WNb$_2$Se$_2$S$_4$ (Cm) | r2SCAN+D3(BJ) (remark: doubtful: the cell and its end members may not have kept one structure) | excess enthalpy over a mechanical mixture of C2/m Nb$_2$WSe$_6$ and C2/m Nb$_2$WS$_6$ 4.032 meV/atom